When the reaction Si-O-H* + SiH3(NiPr2) → Si-O-SiH3* + HNiPr2 (next cycle's ligand exchange; following O-H* + SiCl4 → O-SiCl3* + HCl and then O-SiCl3* + H2O → O-SiCl2(OH)* + HCl and then O-SiCl2(OH)* + H2O → O-SiCl(OH)2* + HCl and then O-SiCl(OH)2* + H2O → O-Si(OH)3* + HCl; the grafted Si is bonded to one O of the surface) on α-cristobalite SiO2(101) slab with 4.9 single Si–OH groups per square nanometer of surface (cell area 1.63 nm²) is calculated with HSE06-D3(BJ)//r²SCAN+rVV10 (remark: the saddle covers only part of the step), the calculated gap of the thin slab with its surface states (at the transition state) is 6.67 eV.